Simulation summary

r²SCAN+rVV10 predicts that MoSeTe on ZrSSe (remark: unreliable, as it has next to no gap) has an interfacial binding energy (E<sub>b</sub>) of 15.9 meV/Å², a vertical distance between the layers of 3.67 angstrom and an interface dipole of -0.326 eV.
r²SCAN+rVV10 gives the AlOCl/MoO<sub>3</sub> vdW heterojunction an interfacial binding energy (E<sub>b</sub>) of 7.80 meV/Å², a vertical distance between the layers of 3.00 angstrom and an interface dipole of -0.00865 eV.